DFT results

LAK on r²SCAN geometries run on amorphous InGaZnO4 (cooled at 3 K/ps), In atom (neighbours O at 2.05, 2.09, 2.18, 2.24 and 2.25 Å; nearest metal In at 3.13 Å; 2.4 Å from the defect) at an O vacancy (charge +1; the missing O was bonded to 2 In and 1 Ga; nearest metals Ga at 1.7 Å, In at 1.9 Å, In at 2.4 Å, Zn at 3.2 Å and Zn at 3.3 Å) (remark: not checked against measurements; a learned potential made the glass; the isotropic part lacks core polarization; this form is never the stable one in HSE06) finished: ¹¹⁵In isotropic hyperfine coupling constant = -31.0 MHz, principal value of A(¹¹⁵In) with the smallest magnitude = -29.1 MHz, middle eigenvalue of the In-115 hyperfine matrix (ordered by magnitude) = -31.6 MHz, ¹¹⁵In hyperfine coupling tensor principal component (largest in magnitude) = -32.2 MHz